AlGaPt2Ca in I-4m2, No. 119 by r2SCAN => unscreened plasma energy of free electrons 6.02 eV, least unscreened plasma energy over polarisations 4.69 eV, lowest plasmon 13.88 eV, plasmonic quality −ε1/ε2 at 633 nm 1.2, sunlight absorbed by an opaque piece 29 %, daylight through a 10 nm film 38 %
AuIrBa4 in I4/mcm, No. 140 by r2SCAN => unscreened plasma energy of free electrons 2.32 eV, lowest plasmon 8.54 eV, plasmonic quality −ε1/ε2 at 633 nm 0.03, sunlight absorbed by an opaque piece 51 %, daylight through a 10 nm film 51 %, width of hyperbolic range 0.00 eV
GaFe6 in R-3m, No. 166 by r2SCAN => unscreened plasma energy of free electrons 5.45 eV, least unscreened plasma energy over polarisations 5.07 eV, lowest plasmon 16.36 eV, plasmonic quality −ε1/ε2 at 633 nm 0.18, sunlight absorbed by an opaque piece 38 %, daylight through a 10 nm film 26 %
Sc8AsP3Se4 in R-3m, No. 166 by r2SCAN => unscreened plasma energy of free electrons 4.16 eV, least unscreened plasma energy over polarisations 3.34 eV, lowest plasmon 1.48 eV, width of clear window above plasmon 0.00 eV, sunlight absorbed by an opaque piece 59 %, daylight through a 10 nm film 54 %
Zn3Y2Si in Pmc21, No. 26 by r2SCAN => unscreened plasma energy of free electrons 2.24 eV, least unscreened plasma energy over polarisations 1.37 eV, lowest plasmon 14.03 eV, plasmonic quality −ε1/ε2 at 633 nm 0.05, sunlight absorbed by an opaque piece 45 %, daylight through a 10 nm film 28 %
Ni3BAs in C2/m, No. 12 by r2SCAN => unscreened plasma energy of free electrons 3.53 eV, least unscreened plasma energy over polarisations 3.10 eV, lowest plasmon 20.52 eV, plasmonic quality −ε1/ε2 at 633 nm 0.08, sunlight absorbed by an opaque piece 41 %, daylight through a 10 nm film 24 %
CrRh3S4 in P-43m by r2SCAN => unscreened plasma energy of free electrons 2.02 eV, lowest plasmon 4.64 eV, width of clear window above plasmon 0.00 eV, sunlight absorbed by an opaque piece 51 %, daylight through a 10 nm film 23 %, mean interband ε2 from 800 to 2500 nm 19
MoW3Nb4 in Pmmm, No. 47 by r2SCAN => unscreened plasma energy of free electrons 7.88 eV, least unscreened plasma energy over polarisations 7.50 eV, lowest plasmon 12.28 eV, plasmonic quality −ε1/ε2 at 633 nm 0.23, sunlight absorbed by an opaque piece 33 %, daylight through a 10 nm film 22 %